Compound	System	Theory	Remark	Result
V_O near the a-Al2O3/a-In3GaZn2O8 interface	site in the amorphous Al2O3 film, 4.2 Å off interface 1, CN = 3 (Al)	HISS	one site in one model; one charge is only metastable; not converged with the cell's size; a lower structure may be missing; the same calculation in HSE06 missed its lab check	transition level above valence band of amorphous In3GaZn2O8 (+2/+1) 4.61 eV; transition level above valence band of amorphous In3GaZn2O8 (+2/0) 4.48 eV
an O vacancy with added 2 H near the interface of amorphous HfO2 on amorphous In3GaZn2O8	0.1 Å into the amorphous HfO2 from interface 1	HISS	one site in one model; the passivant doesn't stay bonded at the defect; a nearby site is lower; a lower state of another sort isn't counted; the same calculation in HSE06 missed its lab check	transition level above valence band of amorphous In3GaZn2O8 (+4/+2) 2.94 eV